First-principles data

According to PBEsol, zinc chloride (space group I-42d, no. 122) has an enthalpy of formation of -1.17 eV per atom. Experimentally, it has a formation enthalpy of -415.3 kJ/mol (α, 298 K).

At the MACE-MPA-0 (machine-learned potential) level, ScV3NiN5 (space group Amm2) shows an enthalpy of formation of -0.45 eV per atom.

At the PBE level, Sc2SiGeO7 (space group Cm, no. 8) shows an enthalpy of formation of -2.84 eV per atom.

At the r²SCAN+rVV10 level, TiW (space group Cmmm) (remark: doubtful: it includes the strain energy of another functional's geometry) shows an enthalpy of formation of 0.01 eV per atom.

According to PBE+D3(BJ), Cs3As2I9 (space group P-3m1, no. 164) (remark: doubtful: it includes the strain energy of another functional's geometry) has an enthalpy of formation of -1.12 eV per atom.

At the SevenNet-0 (machine-learned potential) level, ordered HfSnS1.5Te2.5 (space group Pm, no. 6) (remark: doubtful: it includes the strain energy of another functional's geometry) shows an enthalpy of formation of -0.67 eV per atom.

At the vdW-DF-cx level, MoCrCN (space group P3m1, no. 156) (remark: doubtful: it includes the strain energy of another functional's geometry) shows an enthalpy of formation of -0.50 eV per atom.

At the PBE level, ordered Zn0.75Cd0.25S (space group P-43m, no. 215) shows an enthalpy of formation of -0.77 eV per atom.

At the PBEsol level, ZrHf2N4 (space group Fd-3m, no. 227) shows an enthalpy of formation of -1.76 eV per atom.

According to PET-OMAD-S (machine-learned potential), In3Al2GaSb6 (space group C2) has an enthalpy of formation of -0.09 eV per atom.

According to PBEsol, InY2Na3S6 (space group C2/m, no. 12) has an enthalpy of formation of -1.54 eV per atom.

At the rev-vdW-DF2 level, KSbSe2 (space group P2/c, no. 13) (remark: doubtful: it includes the strain energy of another functional's geometry) shows an enthalpy of formation of -0.68 eV per atom.

At the PET-OMat-S (machine-learned potential) level, Si3Ge2C (space group Pm, no. 6) shows an enthalpy of formation of 0.29 eV per atom.

According to PET-OMat-S (machine-learned potential), FeCoB2 (space group P21/m) has an enthalpy of formation of -0.36 eV per atom.

At the r2SCAN level, orthorhombic LaScO3 (space group Pnma) (remark: doubtful: it includes the strain energy of another functional's geometry) shows an enthalpy of formation of -3.88 eV per atom.

At the PET-OMat-S (machine-learned potential) level, RuNiCoSi6 (space group Imm2, no. 44) shows an enthalpy of formation of -0.38 eV per atom.